Computed values

formula, space group, method, remark, calculated energy difference ΔE (absorption onset minus band gap) [eV], photon energy at which the direct absorption coefficient reaches 10 μm⁻¹ [eV], absorption coefficient at 589 nm from direct transitions [per μm], "ideal solar cell efficiency η (thickness L = 0.5 μm, direct absorption) [%]"
Mo3Te2Se4, "P3m1, trigonal", r2SCAN+rVV10 shifted to the HSE06 gap, -, 0.63, 1.69, 25, 15.9
NaAgZrSe3, "P2_1/m, monoclinic", r2SCAN shifted to the HSE06 gap, -, 0.58, 2.15, 9.1, 18.4
CaNd2Po4, "P2/m, monoclinic", r2SCAN+rVV10 shifted to the HSE06 gap, 4f levels left out, 1.13, 2.12, 8.8, 8.7
Rb2RuCl2F4, "C2/m, monoclinic", r2SCAN+rVV10 shifted to the HSE06 gap, -, 0.08, 4.41, 0.00, 6.1
PbRuF6, P-1, r2SCAN shifted to the HSE06 gap, -, 0.12, 5.07, 0.00, 9.0
Cs4US5, "I4, tetragonal", r2SCAN+rVV10 shifted to the HSE06 gap, -, 0.28, 2.56, 0.00, 9.6
RbTl3Br8, C2/m, r2SCAN+rVV10 shifted to the HSE06 gap, -, 0.01, 3.14, 0.00, 8.0
Rb2NaGaBi2, "Ibam, orthorhombic", r2SCAN shifted to the HSE06 gap with spin–orbit coupling, -, 0.00, 1.22, 21, 2.9
Hf2Se3S3, "Pm, monoclinic", r2SCAN+rVV10 shifted to the HSE06 gap, -, 0.69, 2.26, 7.8, 15.3
UNpO4, R-3m, r2SCAN+U shifted to the HSE06 gap, -, 0.00, 2.09, 12, 25.2
V3TeCl7, P3m1, r2SCAN+U+rVV10 shifted to the HSE06 gap, -, 0.02, 2.24, 0.00, 14.7
CsCd4As3, "P4/mmm, tetragonal", r2SCAN+rVV10 shifted to the HSE06 gap, -, 0.08, 1.79, 15, 25.5